AlB2-type tantalum diboride; PET-MAD-S 1.6 (machine-learned potential) (remark: without LO-TO splitting); highest zone-center phonon frequency 831 cm-1
rhombohedral BiLu3O6 (R-3, no. 148); SevenNet-0 (machine-learned potential) (remark: without LO-TO splitting); highest zone-center phonon frequency 581 cm-1